r2SCAN+rVV10 on rev-vdW-DF2 geometries gives an ordered monolayer of the thiol C18H38S (R-SH → RS* + H*, R = octadecyl, H* on a surface anion) on TiO<sub>2</sub>(101) (anatase, clean surface) (surface density 3.45 molecules per nm², 2 in each cell) (remark: not checked against measurements; protons moved, so the layer isn't quite the equation's product) a reaction energy per molecule (from the uncoated surface and the gas, negative if favourable) of -2.31 eV.
BEEF-vdW on rev-vdW-DF2 geometries gives an ordered monolayer of the alkene C14H28 (Si-H* + R-CH=CH2 → Si-CH2CH2R*, R = dodecyl) on H-capped Si(111) (every first-layer Si bearing a single H) (surface density 5.21 molecules per nm², 2 in each cell) (remark: not checked against measurements) a reaction energy per molecule (from the uncoated surface and the gas, negative if favourable) of -0.62 eV.
optB88-vdW on rev-vdW-DF2 geometries predicts that an ordered monolayer of the alkyne C10H18 (R-C≡CH → RCC* + ½ H2, R = octyl) on bare Cu(111) (5.21 molecules per nm², 2 per cell) (remark: not checked against measurements) has a reaction energy per molecule (from the uncoated surface and the gas, negative if favourable) of -1.49 eV.
BEEF-vdW on rev-vdW-DF2 geometries gives an ordered monolayer of the phosphonic acid C2H7O3P (R-PO(OH)2 → RPO3H* + ½ H2, R = ethyl) on bare (100) surface of TiN (surface density 4.48 molecules per nm², 2 in each cell) (remark: not checked against measurements) a reaction energy per molecule (from the uncoated surface and the gas, negative if favourable) of -2.74 eV and a work function of the uncoated surface of 3.14 eV.